DFT results

We ran DFT-LDA on MgCdGe in F-43m (+0.75% uniaxial strain along [111]) and found that its computed VBM–CBM gap is 0.00 eV. When Mn4Bi3 in No. 12 is calculated with HISS, the computed VBM–CBM gap is 0.00 eV. When sinoite (disilicon dinitride oxide) (strained +3.6% in shear between [100] and [001]) is calculated with TM, the computed VBM–CBM gap is 5.06 eV. We ran HISS on TiSnS2Se2 in No. 12 ((100)-plane biaxial strain: +1.6%) and found that its computed VBM–CBM gap is 0.00 eV. We ran PBEsol+DMFT on AgCr4MnSe8 in No. 216 ((001)-plane biaxial strain: -0.8%) and found that its computed VBM–CBM gap is 0.00 eV. We ran HSE06+D3(BJ) on C14H12Ag2F6N4S4 in No. 2 (remark: doubtful: the cell isn't fully relaxed) and found that its computed VBM–CBM gap is 2.62 eV. When TaNi4 in No. 166 is calculated with GGA-PBEsol, the computed VBM–CBM gap is 0.00 eV. We ran HSE06+D3(BJ) on C8H9N3O2S2 in P-1 and found that its computed VBM–CBM gap is 3.57 eV. When SnO in Pmn21 is calculated with HSE06+D3(BJ), the computed VBM–CBM gap is 1.84 eV. Experiment gives SnO (P4/nmm) a band gap of 0.7 eV (indirect, approximate). We ran GGA-PBEsol on Zr2BiSb3 in No. 42 and found that its computed VBM–CBM gap is 0.00 eV. When TiSn3S6Se2 in No. 5 ((100)-plane biaxial strain: -1.6%) is calculated with GGA-PBEsol, the computed VBM–CBM gap is 0.00 eV. We ran MS2 on ZrMn2 in No. 227 and found that its computed VBM–CBM gap is 0.00 eV.